Computed values

ordered MoS0.5SeTe0.5 (space group P3m1, trigonal), ordered P3m1 structure with 23% unlike-atom pairs | rev-vdW-DF2 | E_rel (reference: P3m1 ordering, 8% unlike pairs): -2.042 meV per atom